Calculated properties

According to r2SCAN, Ni substituting for Si at the Σ11 (113)[1-10] symmetric tilt grain boundary in fluorite CoSi2 (substituting for Si 1.5 Å from the boundary plane, one solute atom per 0.94 nm²) (remark: not checked against measurements) has an E_seg relative to a substitutional site in bulk CoSi2 (negative if bound) of -0.90 eV.